| Formula | Case | Theory | Remark | Doping energy per Be atom, wurtzite BeO source and m-ZrO2 sink [eV per Be] | E_vac offset change vs. undoped film (dopant-side face − far face) [eV] |
|---|---|---|---|---|---|
| a free-standing (001) film of 6 cation layers cut from monoclinic (P21/c) ZrO2 | 2×1 cell, bare, doped with 1 Be for Zr and 1 O vacancy per 54 Å² cell, dopants in the outermost cation layer | PBEsol on r2SCAN+rVV10 geometries | not checked against measurements | 0.664 | -0.27 |